Q: What does transition-state theory on optB88-vdW//r2SCAN+rVV10 give for the reaction MoCl5 → MoCl4* + Cl* at a full inhibitor layer of methanesulfonic acid (bound by MeSO3H → CH3SO3* + ½ H2; 6.1 per nm²), less one molecule per cell, on clean W(110) surface (1.48 nm² supercell, gas pressure 10 Pa) (remark: not checked against measurements; from a constrained structure, not a true saddle; the inhibitors move aside, over an unknown barrier; the product can fall back, so it assumes a further step that takes 1 s; with estimated vibrations)?
A: The base-10 logarithm of the per-site net rate in s⁻¹ at 250 °C, assuming no competing reactions is -10.7, the base-10 logarithm of the per-site net rate in s⁻¹ at 400 °C, assuming no competing reactions is -5.4 and the base-10 logarithm of the per-site net rate in s⁻¹ at 550 °C, assuming no competing reactions is -4.2.

Task: estimate the transition-state theory on HSE06-D3(BJ)//r2SCAN+rVV10 result for the reaction [C6H13S]* + MoCl5 → Cl* + [C6H13S]MoCl4 at a full inhibitor layer of hexanethiol (bound by HexSH + OH* → C6H13S* + H2O; 4.5 per nm²) on amorphous Al2O3 surface with an OH density of 7.2 nm⁻² (1.11 nm² supercell, gas pressure 10 Pa) (remark: not checked against measurements; from a constrained structure, not a true saddle; its electronic state is in doubt; one patch of a glass that a learned potential made; the separated products may be too high; the slab has a lower form; the top may be a constrained point on the way into the layer; with estimated vibrations).
Answer: base-10 logarithm of the per-site net rate in s⁻¹ at 250 °C, assuming no competing reactions -5.3, base-10 logarithm of the per-site net rate in s⁻¹ at 400 °C, assuming no competing reactions -4.6 and base-10 logarithm of the per-site net rate in s⁻¹ at 550 °C, assuming no competing reactions -4.2

Task: estimate the transition-state theory on r2SCAN+rVV10 result for the reaction N-H* + HfCl4 → N-HfCl3* + HCl at a full inhibitor layer of benzoic acid (bound by PhCOOH + NH2* → C7H5O2* + NH3; 4.3 per nm²) on amorphous Si3N4 with 4.3 NH2 and 4.3 NH per 100 Å² of surface (1.16 nm² supercell, gas pressure 10 Pa) (remark: not checked against measurements; from a constrained structure, not a true saddle; its edge-sharing tetrahedra may be unusually reactive; one patch of a glass that a learned potential made; the final products' energy is unknown; the slab has a lower form; with estimated vibrations).
Answer: base-10 logarithm of the per-site net rate in s⁻¹ at 150 °C, assuming no competing reactions -33.8, base-10 logarithm of the per-site net rate in s⁻¹ at 250 °C, assuming no competing reactions -27.7 and base-10 logarithm of the per-site net rate in s⁻¹ at 350 °C, assuming no competing reactions -23.5

Task: estimate the transition-state theory on ωB97M-V//r2SCAN+rVV10 result for the reaction O-H* + Hf(MeCp)2Me2 → O-Hf(MeCp)2Me* + CH4 (Hf(MeCp)2Me2 = dimethylbis(methylcyclopentadienyl)hafnium) at a full inhibitor layer of (dimethylamino)trimethylsilane (bound by SiMe3(NMe2) + H* → SiC3H9* + C2H7N; 2.5 per nm²) on amorphous HfO2 with 6.7 OH per nm² (1.19 nm² cell, gas at 10 Pa) (remark: not checked against measurements; a surface atom is drawn up, over an unknown barrier; an unconfirmed saddle; one patch of a glass that a learned potential made; with estimated vibrations).
Answer: base-10 logarithm of the per-site net rate in s⁻¹ at 150 °C, assuming no competing reactions -23.5, base-10 logarithm of the per-site net rate in s⁻¹ at 250 °C, assuming no competing reactions -19.6 and base-10 logarithm of the per-site net rate in s⁻¹ at 350 °C, assuming no competing reactions -17.0